Computed values

Q: What does LAK on r²SCAN geometries give for In-site-doped InAs (F-43m) with 5.6×10²⁰ Si atoms per cm³ (3.12% of that sublattice) (neutral dopants in a periodic supercell, lattice constants fixed at the undoped r2SCAN+rVV10 values, without SOC) (remark: not checked against measurements)?
A: The theoretical host bandgap before doping is 0.588 eV.

Q: What does r2SCAN meta-GGA give for an O atom (neighbours Ga at 1.82 Å (which has 4 O), Zn at 1.86 Å (3 O), Zn at 1.88 Å (3 O); 3.32 Å from the defect) at an O vacancy (charge 0; the missing O was bonded to 1 In, 1 Ga and 1 Zn; nearest metals In at 1.7 Å, Ga at 1.7 Å, Zn at 2.4 Å, Ga at 3.0 Å and Zn at 3.7 Å) in InGaZnO4 (amorphous, low density, 4.75 g/cm³) (remark: such values missed their lab check; a learned potential made the glass)?
A: The oxygen-17 quadrupolar coupling C_Q is 5.12 MHz and the EFG asymmetry parameter η is 0.15.

Task: estimate the r2SCAN meta-GGA result for polar orthorhombic (Pca21) Hf0.5Zr0.5O2 with Sc on 6.25% of the cation sites and compensating vacancies on 1.56% of the O sites ((001) film at +1% biaxial strain, one quasi-random Hf15Zr15Sc2O63 cell, single domain, axis 1 the long one and 3 along the polarization as counted from fluorite) (remark: not checked against measurements).
Answer: clamped-film piezoelectric coefficient d33,f along the film normal -4.02 pm/V

Q: What does a collision-limit estimate on CCSD(T)//PBE0-D3(BJ) give for the gas-phase reaction BMe → B + Me (remark: not checked against measurements)?
A: The log10 of the upper limit to the high-pressure-limit rate constant (s⁻¹) at 200 °C is -24.8, the log10 of the upper limit to the high-pressure-limit rate constant (s⁻¹) at 300 °C is -17.5 and the log10 of the upper limit to the high-pressure-limit rate constant (s⁻¹) at 400 °C is -12.4.

Q: What does ωB97M-V/C-PCM//B3LYP-D4 give for the aqueous cleavage of the Si-C bond of SiF-CH2 at a corner of the cage Si4(CH2)6, whose other corners bear H (a cluster model of SiC) by HF2⁻ (with 3 extra explicit water molecules and 1 M etchant, via an associative route) (remark: this method missed its lab check)?
A: The maximum Gibbs energy rise from the reactants or any minimum to a later transition state at 25 °C is 164.9 kJ mol⁻¹ and the log₁₀(k_TST/s⁻¹) per bond (25 °C, [etchant] = 1 M) is -16.1.

Q: What does r2SCAN meta-GGA give for a Ga atom (neighbours O at 1.81, 1.83, 1.84 and 1.87 Å; nearest metal Zn at 3.08 Å) in amorphous 4:2:3 indium-gallium-zinc oxide (quenched structure 3, no defects) (remark: not checked against measurements; a learned potential made the glass)?
A: The initial-state Ga 1s binding energy relative to the average for gallium in the defect-free film is -0.24 eV.

Task: estimate the RPBE ΔSCF on r²SCAN+rVV10 geometries result for a surface Ta atom (bonded to 5 N, and to Br of the adsorbate; 0.5 Å below the adsorbate-free surface's top heavy atom) beside reacted HBr (split into Br (on Ta) and H (on Ta)) on distorted, bare (100) slab of cubic TaN (θ = 0.65 nm⁻²) (remark: its lab check passed, but had no case like this; the thin slab distorts; the surface is metastable, as it has a lower form; the slab is probably too thin, so it may be 0.4 eV off; other products may be lower).
Answer: Ta 4f7/2 core-level shift with respect to the substrate line -0.08 eV

Task: estimate the r²SCAN with a full core hole result for an O atom (of a hydroxyl; neighbours Zn at 2.04 Å (which has 4 O), In at 2.14 Å (6 O), Ga at 2.18 Å (5 O); H at 1.022 Å; 1.02 Å from the defect) at interstitial H (charge +1; as a hydroxyl; nearest metals Zn at 2.4 Å, Ga at 2.5 Å, In at 2.6 Å, In at 2.7 Å and In at 2.7 Å) in amorphous In-Ga-Zn oxide (In:Ga:Zn = 2:1:1) (1 eV broadening, energy scale calibrated to ZnO's measured peak) (remark: such values missed their lab check; a learned potential made the glass).
Answer: E_onset (O K-edge, σ = 0.25 Mb) 533.23 eV, centre of gravity of the oxygen K-edge X-ray absorption spectrum over 528–548 eV 539.51 eV, O K-edge NEXAFS peak position (1st of 2) 535.8 eV and O K-edge XAS peak position (peak 2 of 2) 540.4 eV

Task: estimate the r²SCAN-D4//ωB97X-D3(BJ) result for the gas-phase DEA reaction CBrI + e⁻ → CI + Br⁻ (remark: not checked against measurements).
Answer: thermochemical threshold at 0 K -0.53 eV

Q: What does rev-vdW-DF2 give for CH3C(CH2)N* on the Si-terminated hexagonal MoSi2(10-11) surface (remark: this method missed its lab check)?
A: The formation energy (gas-phase references: CH4, NH3, H2) is 2.02 eV.

Q: What does scalar-relativistic r²SCAN give for the Ca–Mo pair (neutral atoms, isolated) (spin-polarized (unrestricted), lowest state found)?
A: The mean-square total spin ⟨S²⟩ at a distance of 2 Å is 6.21, the mean-square total spin ⟨S²⟩ at a distance of 2.2 Å is 6.42, the mean-square total spin ⟨S²⟩ at a distance of 2.4 Å is 6.54, the mean-square total spin ⟨S²⟩ at a distance of 2.6 Å is 12.03 and the mean-square total spin ⟨S²⟩ at a distance of 2.8 Å is 12.03.

Task: estimate the LAK + Boltzmann transport with a constant mean free path result for CaPdAl in Pbcm (r2SCAN structure, axes c < a < b) (remark: not checked against measurements).
Answer: transverse Lorentz-force magnetoresistance Δρ/ρ (mean over three axes, B × MFP = 100 T nm) 1.8 %, transverse Lorentz-force magnetoresistance Δρ/ρ (mean over three axes, B × MFP = 1000 T nm) 52 %, longitudinal orbital MR (three-axis average, field × mean free path = 100 T nm) 0.55 % and longitudinal orbital MR (three-axis average, field × mean free path = 1000 T nm) 11 %

Task: estimate the B3LYP-D4/C-PCM with no outer waters result for aqueous [Al(C10H12N2O8)]⁻ (distorted octahedral, singlet, ligand bound by 2 amine N and 4 carboxyl O; ligand, in any protonation state: ethylenediaminetetraacetate).
Answer: shortest Al–O bond distance to the ligand's carboxyl O 1.865 Å, longest bonded Al–O(carboxy) distance 1.888 Å and bond length d(Al–N) to the amine donor 2.084 Å

Q: What does r²SCAN+rVV10 give for the reaction O-H* + MoCl5 → O-MoCl4* + HCl at a full inhibitor layer of 3-hexyne (bound by hexyne + H* → C6H11*; 2.7 per nm²), less one molecule per cell, on amorphous TiO2 with 4.1 OH per nm² (1.46 nm² cell) (remark: an unconfirmed saddle; its electronic state is in doubt; one patch of a glass that a learned potential made)?
A: The H–Cl distance between the reacting atoms in the transition state is 1.49 Å, the Mo–O distance between the reacting atoms in the transition state is 1.87 Å, the O–H distance between the reacting atoms in the transition state is 1.27 Å and the Mo–Cl distance between the reacting atoms in the transition state is 2.76 Å.

Q: What does ωB97M-V//PBE0-D3(BJ) give for the gas-phase reaction ReCp(C2Me2)(CO)2 → ReCp(CO)2 + butyne (C2Me2: 2-butyne, butyne: 2-butyne) (remark: not checked against measurements)?
A: The BDE at 298 K is 206.0 kJ mol⁻¹, the G(products) − G(reactants) at 298 K and 1 bar is 153 kJ mol⁻¹, the G(products) − G(reactants) at 500 K and 1 bar is 117 kJ mol⁻¹ and the G(products) − G(reactants) at 700 K and 1 bar is 81 kJ mol⁻¹.

Task: estimate the r²SCAN+rVV10 result for the reaction BH2* → BH* + H* (decomposition of an adsorbed fragment; the group's H moves to a surface Ge atom that is bonded to its site, and its B atom bonds to a surface Ge atom that is bonded to its site) at neighbouring atoms of two dimers in one row (Ge-BH2 and Ge-H) on otherwise clean Ge(001)-2×1 (2.56 nm² cell) (remark: not checked against measurements; other bonds change too; the surface rearranged as it relaxed).
Answer: ΔE_rxn 0.29 eV